Simulation summary

Q: What does RPBE//r²SCAN+rVV10 give for a neutral Sn atom on Si's site in clean Si(001)-2×1 at an in-plane strain of +1.5% (2.44 nm² cell) (remark: r2SCAN+rVV10 missed its lab check)?
A: The segregation energy from the ninth atomic layer to the top atomic layer (negative if favourable) is -1.02 eV, the segregation energy from the ninth atomic layer to the second atomic layer (negative if favourable) is -0.32 eV, the segregation energy from the ninth atomic layer to the third atomic layer (between the dimer rows) (negative if favourable) is -0.35 eV, the segregation energy from the ninth atomic layer to the fourth atomic layer (between the dimer rows) (negative if favourable) is -0.24 eV, the segregation energy from the ninth atomic layer to the fourth atomic layer (under a dimer row) (negative if favourable) is 0.11 eV and the segregation energy from the ninth atomic layer to the sixth atomic layer (negative if favourable) is -0.01 eV.